Calculated properties

Task: estimate the r2SCAN result for potassium dissolved at low concentration in δ′-NbN (space group P63/mmc).
Answer: solution energy of K on the Nb site 3.16 eV, solution energy of K on the Nb site at saturation 3.53 eV, volume change per K atom substituting for Nb 6.1 Å^3 and binding energy between a vacancy and substitutional potassium on the niobium site 0.36 eV